First-principles data

Calculations on the band of the symmetric Al-C stretch of CH3 bonded to Al (one mode per cell) at the reacting site after the step Si-H* + AlMe3 → Si-AlMe2* + CH4 on Si(100)-(2×1), with one H on each dimer atom (1.2 nm² cell) with DFT (PBEsol) (remark: not checked against measurements; the product may have lower forms) yield an IR intensity per cell with the field normal to the surface of 9.8 km/mol.

Calculations on a bilayer of α-In2Se3-type Al2Se3 (fourfold side down) sliding from AbBcA BcCaB to AbBcA CaAbC stacking (site order: bottom to top, uppercase = anion) with optB86b-vdW (remark: not checked against measurements; rough, as the gap is nearly or fully closed; sensitive to the choice of valence shells) yield an interlayer binding energy (in AbBcA BcCaB stacking) of 19.86 meV/Å² and a peak interlayer shear stress (out of AbBcA BcCaB stacking) of 320 MPa.

With r2SCAN+rVV10 on rev-vdW-DF2 geometries, we obtain for an ordered monolayer of the phosphonic acid C18H39O3P (R-PO(OH)2 → RPO3* + H2, R = octadecyl) on (0001) face of bare ruthenium (3.97 molecules/nm², 1 per cell) (remark: not checked against measurements) a reaction energy per molecule relative to the uncoated surface and gas-phase molecules (negative = favorable) of -3.64 eV and a work function of the unfunctionalized surface of 5.17 eV.

Calculations on solute Ge atoms in RuSi (Pm-3m) (Δμi ≤ 0 and vacancy E_f ≥ 0 as the only bounds on the rich limits, no limits from other compounds) with r2SCAN meta-GGA (remark: this method missed its lab check; may not be converged with the cell's size; this route is in doubt) yield an equilibrium activation energy Q for diffusion via Ru vacancies in the Ru-rich limit, measured from its lowest-energy site of 7.22 eV and an activation energy for Ru-vacancy-mediated diffusion at equilibrium under Si-rich conditions, referenced to the most stable site of 6.41 eV.

Calculations on N on O's site next to a vacancy of Zn in wurtzite ZnO (P63mc) (net spin 2 μB at charge +1 and 1 μB at charge 0, in a metastable form at charge +1) with HSE06 + one-dimensional multiphonon theory (remark: one charge is never the lowest (negative U); other routes probably dominate; such values missed their lab check badly, and real capture can be far faster) yield a direct multiphonon electron capture cross-section at 300 K, charge state +1 of 1.6e-18 cm², a direct multiphonon electron capture cross-section at 150 K, charge state +1 of 2.7e-19 cm², a direct multiphonon electron capture cross-section at 450 K, charge state +1 of 3.1e-18 cm², an electron capture coefficient Cn at 300 K by direct multiphonon capture, initial charge state +1 of 3.7e-11 cm³/s and an activation energy of the electron capture cross-section near 300 K, charge state +1 of 0.05 eV.

With r2SCAN on r2SCAN+rVV10 geometries, we obtain for an O atom (in H3O2Si; bonded to H and O; accepting an H bond from O, donating an H bond to O) of the adsorbed product of the step O-SiH3* + H2O2 → O-SiH2(OOH)* + H2 (earlier: SiH3(NiPr2) binds at O-H and loses NiPr2 as HNiPr2) on silanol-terminated SiO2 (α-cristobalite, (101) face) with 4.9 single ≡Si–OH sites per nm² (surface coverage 0.61 nm⁻²) (remark: the product may have lower forms) a ground-state QTAIM charge of O of -0.69 e.

Calculations on an O atom (bonded to 2 Ga and 1 Zn; 2.73 Å from the defect) at an O vacancy with one H 2.6 Å away (charge -1; as H on metal; the missing O was bonded to 1 In, 1 Ga and 1 Zn; the metals nearest to the vacant site are In at 1.5 Å, Ga at 1.6 Å, Ga at 2.6 Å, Ga at 3.5 Å and Ga at 3.6 Å) in InGaZnO4 with an amorphous structure with HSE06 on r2SCAN geometries (remark: such values missed their lab check; a learned potential made the glass; the structure isn't a minimum in HSE06; metals trap two of the electrons, and in HSE06 such forms are almost never as stable as charge +1) yield a ¹⁷O quadrupole coupling C_Q (eQV_zz/h) of 4.33 MHz.

With PBE0-D3(BJ)/SMD//B3LYP-D4, we obtain for the aqueous cleavage of the Si-O bond of Si(CF3)(OH)2-OSiH3 (a cluster model of a low-k film or a silane's monolayer) by H3PO4 (3 further explicit waters, etchant at 1 mol/L, associative path) (remark: this method missed its lab check; the change with temperature is unreliable) a log10(k_Eyring/s⁻¹) per bond at 80 °C with 1 mol/L etchant of 3.5 and a log10(k_Eyring/s⁻¹) per bond at 160 °C with 1 mol/L etchant of 3.1.